Computed values

Compound, Space group, System, Method, Onset of strong absorption (10 per μm) [eV], Reflectance at 589 nm [%], Refractive index at 589 nm, Extinction coefficient at 589 nm, Refractive index at 193 nm, Extinction coefficient at 193 nm, experimental value
SiO₂ (silica), Ama2, -, PBEsol, 7.693, 4.198, 1.515, 0.000, 1.695, 0.003, "SiO2 (quartz, P3121): refractive index = 1.553 (at 589.3 nm, 293 K)"
cubic perovskite strontium titanate, -, +1.5% shear deformation between [001] and [110], PBEsol, 2.603, 23.91, 2.913, 0.025, 1.933, 0.750, "unstrained SrTiO3 (cubic, Pm-3m): refractive index = 2.41 (mean index)"
Mg₂Cd₆S₇Se, P3m1, -, PBEsol, 2.948, 20.64, 2.637, 0.250, 2.342, 1.781, -
CS₂ (carbon disulfide), Cmce, -, DD-r²SCANH, 5.883, 10.27, 1.943, 0.000, 3.303, 2.015, -
TiRuFeGe, F-43m, -, r²SCAN+rVV10, 1.251, 56.19, 6.147, 2.246, 1.480, 2.342, -
Ca₄TeSF₄, Cmmm, uniaxial strain ∥ [010]: +2.4%, PBEsol, 3.087, 16.94, 2.399, 0.000, 1.474, 1.568, -
AlHf₂NbO₈, I-4m2, (001)-plane biaxial strain: -2.4%, SCAN, 4.422, 13.73, 2.178, 0.000, 2.638, 0.730, -
HgSnSeTe, P6₃mc, -, LDA, 1.341, 39.22, 3.823, 1.378, 1.213, 1.899, -
massicot (lead(II) oxide), -, uniaxial strain ∥ [010]: -1%, HSE06, 3.491, 18.47, 2.507, 0.000, 1.927, 1.476, "unstrained PbO (massicot, Pbcm): refractive index = 2.51 (at 589 nm)"
Nb₂MoO₈, Cmm2, -, r²SCAN, 2.932, 20.41, 2.648, 0.001, 1.343, 1.185, -
CoCl₃ (cobalt(III) chloride), R-3, -, rev-vdW-DF2, 1.312, 18.88, 2.320, 0.646, 0.663, 0.188, -
pyrite-type GeN₂, -, uniaxial strain ∥ [111]: -2%, r²SCANh, 4.964, 18.01, 2.475, 0.000, 3.172, 0.487, -